Crystal  Space group  Case  Method  Remark  Result
PbAg2SrS4  I-42m, no. 121  -  DFT (PBEsol)  without LO-TO splitting  highest zone-center phonon frequency 317 cm⁻¹
Pb3Sb2S4Te2  R-3m, no. 166  -  PET-MAD-S 1.6 (machine-learned potential)  doubtful: it includes the strain energy of another functional's geometry  formation energy -0.47 eV per atom
ZnScCd2  F-43m, no. 216  -  r2SCAN meta-GGA  -  density of states within about 0.2 eV of the Fermi level 0.344 states/eV per atom; mean Fermi velocity 7.391 10⁵ m/s; Drude plasma energy (mean over directions) 5.263 eV; resistivity times mean free path, ρλ (mean over directions) 13.98 10⁻¹⁶ Ω m²
Cu3Au-type Pt3Ti  -  uniaxial strain ∥ [111]: +2%  DFT (PBEsol)  -  density of states within about 0.2 eV of the Fermi level 0.437 states/eV per atom; mean Fermi velocity 2.511 10⁵ m/s; energy relative to the unstrained cell 6.952 meV/atom; uniaxial stress, positive in tension 7.393 GPa
Mg2SrCs2S4  C2/m, no. 12  (001) plane strained biaxially by +0.8%  DD-PBE0  -  theoretical smallest direct gap 4.622 eV
Pb2ZrHfO6  R3m  -  r2SCAN-L  -  volume 14.5 Å³ per atom
Cd2Mg2SeTe3  Amm2, no. 38  -  TASK  -  mean electron effective mass 0.21 electron masses
ReFePt  P3m1  -  r2SCAN+SOC  not the ground state  net magnetic moment 0.79 μB per atom
ZnBa3N2O  P4/mmm, no. 123  -  LAK  doubtful: it includes the strain energy of another functional's geometry  formation energy -1.22 eV per atom
Rb2HgO2  I4/mmm  -1% biaxial strain in the (110) plane  DFT (PBEsol)  -  lowest optical phonon at the zone centre (negative if imaginary) 57.63 cm⁻¹; mean lattice thermal conductivity at 300 K 2.089 W/(m K); lattice thermal conductivity across the c axis at 300 K 1.653 W/(m K); lattice thermal conductivity along the c axis at 300 K 2.961 W/(m K); mean lattice thermal conductivity at 300 K with a single isotope of each element 2.097 W/(m K)
RhIr2W  Cmcm, no. 63  -  optB88-vdW  -  density of states within about 0.4 eV of the Fermi level 0.634 states/eV per atom
AgPd  P-6m2, no. 187  -  SevenNet-0 (machine-learned potential)  -  lowest optical phonon at the zone centre (negative if imaginary) 63.61 cm⁻¹